According to revTPSS, rhombohedral RbTlSe (space group R3m) has an effective mass of electrons of 0.55 m0. According to PBEsol, monoclinic monocalcium aluminate (space group P21/m) (under uniaxial strain of -2.4% in the [100] direction) has an ε_s of 10.2.